## Si-III, +3% uniaxial strain parallel to [110]
DFT (LDA) results
strain energy: 7.708 meV per atom
tension-positive uniaxial stress: 4.539 GPa

## full-Heusler ZrCo2Ga (Fm-3m), -1% biaxial strain in the (001) plane
PET-OMat-S (machine-learned potential) results
strain energy: 1.980 meV per atom
average in-plane stress (tensile positive): -2.267 GPa

## AlBPSb (Pm), -3% biaxial strain parallel to (001)
PET-OMAD-S (machine-learned potential) results
strain energy: 17.16 meV per atom
average in-plane stress (tensile positive): -4.848 GPa

## rock-salt YN (Fm-3m), -0.75% uniaxial strain parallel to [001]
MACE-MPA-0 (machine-learned potential) results
strain energy: 0.725 meV per atom
tension-positive uniaxial stress: -2.107 GPa

## Ga4NP3 (P3m1), +2% uniaxial strain parallel to [1-100]
GFN1-xTB (tight binding) results
strain energy: 2.476 meV per atom
tension-positive uniaxial stress: 1.931 GPa

## Ni2GeS4 (Fd-3m), +3% biaxial strain parallel to (001)
DFT-r2SCAN results
remark: doubtful
strain energy: 5.885 meV per atom

## CuCoSnSe4 (Imma), +1% biaxial strain parallel to (001)
PET-OMAD-S (machine-learned potential) results
strain energy: 1.356 meV per atom
average in-plane stress (tensile positive): 1.033 GPa

## PdAu (R-3m), +3% biaxial strain parallel to (11-20)
EAM (force field) results
strain energy: 17.21 meV per atom
average in-plane stress (tensile positive): 5.743 GPa

## Rh3Ni3Ru2Al8 (P4/mmm), +0.5% biaxial strain parallel to (001)
SevenNet-0 (machine-learned potential) results
strain energy: 0.279 meV per atom
average in-plane stress (tensile positive): 0.663 GPa

## CaTiIrAl (P4/nmm), -1.5% biaxial strain parallel to (110)
DFT-PBEsol results
strain energy: 4.866 meV per atom
average in-plane stress (tensile positive): -2.962 GPa

## Y2Co6Al3B (P-6m2), -1% uniaxial strain parallel to [0001]
MACE-MPA-0 (machine-learned potential) results
strain energy: 0.682 meV per atom
tension-positive uniaxial stress: -1.560 GPa

## PdSiTe (Pca21), +1% biaxial strain parallel to (100)
DFT-r2SCAN results
strain energy: 2.625 meV per atom
average in-plane stress (tensile positive): 1.982 GPa

## LN-type ZnTiO3, +0.75% shear deformation between [0001] and [1-100]
DFT-r2SCAN results
strain energy: 0.137 meV per atom
shear stress: 0.553 GPa

## TiV2NiSi2 (R-3m), -4.5% biaxial strain parallel to (0001)
DFT-PBEsol results
strain energy: 25.97 meV per atom
average in-plane stress (tensile positive): -4.971 GPa

## LaTlSeTe (P-6m2), -1.6% biaxial strain parallel to (0001)
PET-MAD-S 1.6 (machine-learned potential) results
strain energy: 3.443 meV per atom
average in-plane stress (tensile positive): -0.978 GPa

## alpha-GeSe (Pnma), +1.5% biaxial strain in the (001) plane
rev-vdW-DF2 results
strain energy: 1.169 meV per atom
average in-plane stress (tensile positive): 0.481 GPa

## ilmenite-type ZnSiO3 (R-3), biaxially strained by +2% in the (10-10) plane, cell otherwise fixed
DFT-r2SCAN results
strain energy: 9.898 meV per atom
average in-plane stress (tensile positive): 8.753 GPa

## ordered Sn0.5Ge0.5 (C2/m), -1.2% biaxial strain parallel to (010)
GFN1-xTB (tight binding) results
strain energy: 6.040 meV per atom
average in-plane stress (tensile positive): -4.295 GPa

## PtB (I4/mmm), +1.8% shear strain between [110] and [001]
PET-OMat-S (machine-learned potential) results
strain energy: 0.720 meV per atom
shear stress: 0.928 GPa

## Cs2InCl5 (P4/mmm), +0.5% uniaxial strain along [100]
DFT-PBEsol results
strain energy: 0.051 meV per atom
tension-positive uniaxial stress: 0.093 GPa

## TeBr (C2/m), +3.38% shear strain between [010] and [100]
r2SCAN+D3(BJ) results
strain energy: 1.594 meV per atom
shear stress: 0.453 GPa

## orthorhombic KCNS, +2% uniaxial strain parallel to [100]
PET-OMAD-S (machine-learned potential) results
strain energy: 0.461 meV per atom
tension-positive uniaxial stress: 0.356 GPa

## Sr3SnTe4 (Pmm2), +2% uniaxial strain parallel to [001]
DFT-PBEsol results
strain energy: 1.658 meV per atom
tension-positive uniaxial stress: 0.811 GPa

## ZrPt7 (Fm-3m), -3% uniaxial strain parallel to [111]
EAM (force field) results
strain energy: 5.773 meV per atom
tension-positive uniaxial stress: -4.064 GPa